Computed values

We ran ωB97M-V/SMD//B3LYP-D4 on the second transition state in the aqueous cleavage of the Zr-O bond of Zr(OH)3-OSi(OH)3 (a cluster model of a silicate of Zr) by HCl (3 further explicit waters, etchant at 1 mol/L, its parts already together, a path on which the metal first binds the new group; at this point: H transfer) and found that its Wiberg bond index (WBI) for the Zr-O bond to the departing group is 0.38, its central Zr atomic charge (IAO) is 1.64 e and its partial charge on the leaving oxygen from intrinsic atomic orbital analysis is -0.94 e. We ran r2SCAN on a Ni_Si center in zinc-blende Ge₀.₅Si₀.₅ (ordered approximant, zero net defect charge) (remark: rough, as its electronic state depends on the k-points) and found that its distance between Ni and its nearest Ge neighbour is 2.27 Å, its k_stretch(Ni–Ge) for the nearest Ge is 7.9 eV/Å², its interatomic distance r_Ni–Ge (2nd nearest Ge) is 2.28 Å, its Ni–Ge stretching force constant for the 2nd nearest Ge atom is 7.1 eV/Å², its nickel–germanium separation for the 3rd to 4th closest neighbouring germanium atoms is 2.32 Å and its Ni–Ge stretching force constant for the 3rd to 4th nearest Ge atoms is 5.5 eV/Å². We ran LAK on r2SCAN geometries on an O atom (neighbours Ga at 1.87 Å (which has 3 O), Ga at 1.95 Å (5 O), Ga at 1.95 Å (4 O); 1.91 Å from the defect) at an O vacancy holding one H (charge 0; as H on metal; the missing O was bonded to 3 Ga; nearest metals Ga at 1.2 Å, Ga at 1.8 Å, Ga at 2.5 Å, Ga at 3.1 Å and Ga at 3.2 Å) in a-Ga₂O₃ (remark: not checked against measurements; a learned potential made the glass; this form is never the stable one in HSE06) and found that its isotropic ¹⁷O hyperfine constant a_iso is -38.8 MHz, its principal ¹⁷O hyperfine coupling constant of smallest magnitude is -24.0 MHz, its principal ¹⁷O HFCC (middle in magnitude) is -24.5 MHz and its ¹⁷O hyperfine tensor eigenvalue of greatest magnitude is -67.9 MHz. We ran HSE06 on Si on Al's site next to interstitial H in alpha-Al2O3 (R-3c) (charge +1, spin 1/2, about C1 symmetry, nucleus: O with 1 Si at 1.84 Å, 3 Al at 1.91 to 2.01 Å and 1 H at 2.06 Å, 2.06 Å from the atom with the most spin) (remark: this charge is never the stable one) and found that its isotropic ¹⁷O hyperfine constant A_iso is -42.6 MHz, its anisotropic part b of the ¹⁷O hyperfine interaction (A∥ = a_iso + 2b) is -7.76 MHz, its local spin population from Voronoi analysis is 0.043 electrons, its s contribution to the site's PAW-sphere spin magnetisation is 0.005 electrons and its site-projected net spin of p character (PAW sphere) is 0.034 electrons.